- LiScHf2O6 in R3: RS-DDH theoretical largest spacing between adjacent energy levels near the Fermi level 7.087 eV, theoretical energy of the lowest unoccupied state relative to the highest occupied state 7.087 eV
- scheelite-type RbReO$_{4}$, (001) face, slab thickness = 16.2 Å: HSE06 hybrid DFT avg. NN distance r$_{NN}$ 1.928 Å, separation of the film's two opposite outermost atomic planes 15.14 Å, shortest interatomic contact 1.714 Å